Computed values

Calculations on HfPt2Se5Te (Cm) with optB88-vdW (remark: doubtful: it includes the strain energy of another functional's geometry) yield an E_form of -0.59 eV per atom.

With PBEsol+DMFT, we obtain for the cadmium iron oxide CdFe₂O₄ (Imma) a largest local d moment surviving at long times in the paramagnet of 4.743 μB and a largest instantaneous d-shell magnetic moment of 4.766 μB.

With r²SCAN+D3(BJ), we obtain for C₃H₅AuFN (P2₁/m) (remark: doubtful) a conduction-band effective mass of 1.67 m₀.

With HSE, we obtain for CsCl-type InRh (Pm3̄m) (+0.5% biaxial strain in the (110) plane) an electronic DOS in a window of about ±0.2 eV centered on the Fermi energy of 0.340 states/eV per atom and an average band velocity magnitude at E_F of 7.033 10⁵ m/s.

With DFT-LDA, we obtain for Cu3AsS4 (I-42m) (at 3 GPa) an electronic DOS in a window of about ±0.2 eV centered on the Fermi energy of 0.095 states/eV per atom.

Calculations on In2GaAs3 (C2/m) (at 4 GPa) with PET-MAD-S 1.6 (machine-learned potential) yield a volume per atom of 20.9 Å3/atom.

With r²SCAN, we obtain for Ni₂CuAl intermetallic (P4/mmm) a minimum optical phonon frequency ω_min at the Γ point (imaginary modes negative) of 182.0 cm⁻¹.

With r²SCAN-L, we obtain for Ca2AlGaN2 (I-4m2) (remark: doubtful) an electronic DOS in a window of about ±0.4 eV centered on the Fermi energy of 0.167 states/eV per atom.

Calculations on Mg3La3Pt2Pd (P-62m) with GGA-PBEsol yield a volume per atom of 22.8 Å3/atom.

With LAK, we obtain for the potassium cadmium hydride K₂CdH₄ (I4/mmm) a volume per atom of 16.8 Å3/atom.

With PET-OMAD-S (machine-learned potential), we obtain for Hf₃Ir₅ intermetallic (Pbam) an E_form of -0.84 eV per atom.

With PET-OMAD-S (machine-learned potential), we obtain for Ca₃Au₂AgIn₃ intermetallic (P6̄2m) a c44 of 35.34 GPa, a ν_H of 0.326, a longitudinal wave speed c_L in a polycrystal of 3.362 km s⁻¹, a transverse wave speed c_T in a polycrystalline solid of 1.708 km s⁻¹ and a Debye temperature derived from elastic moduli of 199.9 K.

Calculations on LiNiGa₆ intermetallic (P4/mmm) with LDA (VWN) yield an electronic DOS in a window of about ±0.2 eV centered on the Fermi energy of 0.314 states/eV per atom.

With TM, we obtain for GeS₃Sr (Pm3̄m) a volume per atom of 21.4 Å3/atom.

With rMS-RPBEl, we obtain for the titanium manganese selenide TiMn₂Se₆ (P3̄m1) an electronic DOS in a window of about ±0.2 eV centered on the Fermi energy of 0.255 states/eV per atom, a DOS spin polarization near E_F of 46.23 % and a max. atomic spin moment m_s of 3.217 μB.

With GGA-PBEsol, we obtain for Ni8Cd (I4/mmm) an E_form of 0.07 eV per atom.